{"compound": "C2H4CuN8O2", "space_group": "P-1, triclinic", "method": "HSE06", "calculated direct band gap [eV]": 4.27}
{"compound": "RbSr2NbO5", "space_group": "Immm", "method": "HSE06", "calculated direct band gap [eV]": 4.39, "calculated electronic band gap E_g with SOC included [eV]": 4.31}
{"compound": "SrSO4", "space_group": "Cmcm, orthorhombic", "method": "HSE06", "calculated direct band gap [eV]": 8.05, "calculated electronic band gap E_g with SOC included [eV]": 7.72}
{"compound": "Ca2SnS4", "space_group": "Pbam, orthorhombic", "method": "HSE06", "calculated direct band gap [eV]": 1.81, "calculated electronic band gap E_g with SOC included [eV]": 1.70, "calculated smallest same-k valence-to-conduction gap with SOC [eV]": 1.81, "experimental value": "Ca2SnS4 (orthorhombic): band gap = 2.32 eV"}
{"compound": "Cs2RbF3", "space_group": "Immm, orthorhombic", "method": "HSE06", "calculated direct band gap [eV]": 7.32, "calculated electronic band gap E_g with SOC included [eV]": 7.26}
{"compound": "TiP2S6", "space_group": "R3, rhombohedral", "method": "HSE06", "calculated direct band gap [eV]": 2.21, "calculated electronic band gap E_g with SOC included [eV]": 2.13}
{"compound": "HfTeSe4", "space_group": "C2/m, monoclinic", "method": "r2SCAN+rVV10", "calculated direct band gap [eV]": 0.77, "calculated electronic band gap E_g with SOC included [eV]": 0.64}
{"compound": "Cu3VTeS3", "space_group": "R3m, rhombohedral", "method": "HSE06", "calculated direct band gap [eV]": 2.03, "calculated electronic band gap E_g with SOC included [eV]": 1.56, "calculated smallest same-k valence-to-conduction gap with SOC [eV]": 2.02}